Simulation summary

| compound | space group | system | functional | calculated energy gap [eV] |
|---|---|---|---|---|
| orthorhombic ZrPbO₃ | Pnma | - | PBE | 2.7 |
| Au5HCl4 | I4/mmm | at 4.5 GPa | B3LYP | 1.4 |